Simulation summary

V3Sn in Cmcm, no spin
functional: r2SCAN
formation energy: -0.07 eV/atom
lab value: V3Sn (cubic, Pm-3n): formation enthalpy -66.9 kJ/mol, or -0.173 eV/atom (298 K)

Cr₄Al in No. 87, non-spin-polarized
functional: r2SCAN
formation energy: 0.13 eV/atom